Simulation summary

compound & case & method & result \\
\hline
TS of the protolysis W(CH3O)F5(g) + CH3OH(g) → W(CH3O)2F4(g) + HF(g) & singlet path & ωB97X-D3(BJ) & W-F distance (breaking bond) 2.39 Å; W-F Mayer bond order (breaking bond) 0.32; H-O distance (breaking bond) 1.32 Å; H-O Mayer bond order (breaking bond) 0.31; W-O distance (forming bond) 2.04 Å; W-O Mayer bond order (forming bond) 0.76 \\
TS of the protolysis WClF5(g) + HCl(g) → WCl2F4(g) + HF(g) & singlet path & ωB97X-D3(BJ) & W-F distance (breaking bond) 2.08 Å; W-F Mayer bond order (breaking bond) 0.57; H-Cl distance (breaking bond) 1.46 Å; H-Cl Mayer bond order (breaking bond) 0.61; W-Cl distance (forming bond) 2.67 Å; W-Cl Mayer bond order (forming bond) 0.52 \\
gas-phase transition state leading from WF6 + Si(NH2)(OSiH3)3 to W(NH2)F5 + SiF(OSiH3)3 & singlet path, step 1 of 2; second reactant: a molecular model of an amino group on oxide; surface modeled: silicon oxynitride & ωB97X-D3(BJ) & W-F distance (bond that the reaction breaks) 2.09 Å; W-F Mayer bond order (bond that the reaction breaks) 0.48; Si-N distance (bond that the reaction breaks) 1.89 Å; Si-N Mayer bond order (bond that the reaction breaks) 0.86; W-N distance (bond that the reaction forms) 2.14 Å; W-N Mayer bond order (bond that the reaction forms) 0.74 \\
the transition state of the gas-phase protolysis WOF4 + (CH3)2NNH2 → WO(CH3N(CH3)NH)F3 + HF & singlet path & ωB97X-D3(BJ) & W-F distance (breaking bond) 2.30 Å; W-F Mayer bond order (breaking bond) 0.29; H-N distance (breaking bond) 1.31 Å; H-N Mayer bond order (breaking bond) 0.39; W-N distance (forming bond) 2.10 Å; W-N Mayer bond order (forming bond) 1.23 \\